Computed values

We ran r²SCAN on Zr3Hg in Pm-3n and found that its TCR at 300 K is 0.36 % per K, its volume resistivity at 77 K is 4.7 μΩ-cm, its electrical resistivity ρ at 300 K of a 8 nm wire oriented along the most favourable of the three axes is 49 μΩ-cm, its current-weighted electron mean free path at 300 K is 7.1 nm, its Drude momentum relaxation time at 300 K is 14 fs and its carrier thermal conductivity at 300 K according to the Wiedemann–Franz law is 26 W/m·K.
When SnZrScC in P6₃mc, hexagonal is calculated with r²SCAN, the TCR at 300 K is 0.41 % per K, the volume resistivity at 77 K is 2.1 μΩ-cm, the electrical resistivity ρ at 300 K of a 8 nm wire oriented along the most favourable of the three axes is 24 μΩ-cm, the current-weighted electron mean free path at 300 K is 14 nm, the Drude momentum relaxation time at 300 K is 21 fs and the carrier thermal conductivity at 300 K according to the Wiedemann–Franz law is 42 W/m·K.
When SnAuCu in I4/mmm, tetragonal is calculated with r²SCAN, the TCR at 300 K is 0.34 % per K, the volume resistivity at 77 K is 2.4 μΩ-cm, the electrical resistivity ρ at 300 K of a 8 nm wire oriented along the most favourable of the three axes is 21 μΩ-cm, the current-weighted electron mean free path at 300 K is 11 nm, the Drude momentum relaxation time at 300 K is 8.4 fs and the carrier thermal conductivity at 300 K according to the Wiedemann–Franz law is 68 W/m·K.
When Cu₂PdMg₃Y₃ in P-62m, hexagonal is calculated with r²SCAN, the TCR at 300 K is 0.35 % per K, the volume resistivity at 77 K is 9.5 μΩ-cm, the electrical resistivity ρ at 300 K of a 8 nm wire oriented along the most favourable of the three axes is 39 μΩ-cm, the current-weighted electron mean free path at 300 K is 3.5 nm, the Drude momentum relaxation time at 300 K is 7.3 fs and the carrier thermal conductivity at 300 K according to the Wiedemann–Franz law is 15 W/m·K.